Computed values

Within HSE06, CoSr2Ge (R3m) (+1% strain applied along the [0001] axis) is found to have a volume of 31.0 Å³/atom. Sn3Ta2Te10 (P-3m1) (biaxially strained by +3% in the (0001) plane, cell otherwise fixed) was studied in LDA, where its density of states within about 0.4 eV of the Fermi level equals 0.609 states/eV per atom. Within HSE06, V2MoO6 (P-31m) is found to have a formation energy of -2.30 eV/atom. Within SevenNet-0 (machine-learned potential), Na2ScTiO4 (P2/m) is found to have a volume of 11.5 Å³/atom. UKCsBr6 (F-43m) ((111) plane strained biaxially by +0.5%) was studied in PBEsol, where its largest spin moment on one atom equals 2.083 μB, its energy relative to the unstrained cell equals 0.090 meV/atom and its mean in-plane stress, positive in tension equals 0.112 GPa. Ag4Ga (I-42m) was studied in BEEF-vdW, where its volume equals 20.1 Å³/atom. Within PBEsol, PdAg2Cu3Sn6 (P3m1) (+2% uniaxial strain along [0001]) is found to have a density of states within about 0.4 eV of the Fermi level of 0.362 states/eV per atom, an energy relative to the unstrained cell of 2.569 meV/atom and a uniaxial stress, positive in tension of 2.144 GPa. ScCu2Co (P4/mmm) was studied in SevenNet-l3i5 (machine-learned potential), where its formation energy equals -0.13 eV/atom. HfCe2O6 (P-3m1) (-1% strain applied along the [0001] axis) was studied in B3LYP, where its calculated band gap equals 3.43 eV. Within WC, Cs2CuCl3Br (I4mm) is found to have a density of states within about 0.2 eV of the Fermi level of 0.473 states/eV per atom. KAs4N3O6 (P6/mmm) was studied in r²SCAN+rVV10, where its onset of strong absorption (10 per μm) equals 4.223 eV, its reflectance at 589 nm equals 11.53 %, its refractive index at 589 nm equals 2.028, its extinction coefficient at 589 nm equals 0.000, its refractive index at 193 nm equals 2.143 and its extinction coefficient at 193 nm equals 0.802. Within r²SCAN, Cd4CuPd5 (P4/mmm) (+1.5% strain applied along the [110] axis) is found to have a density of states within about 0.2 eV of the Fermi level of 0.274 states/eV per atom, an energy relative to the unstrained cell of 1.091 meV/atom and a uniaxial stress, positive in tension of 1.717 GPa.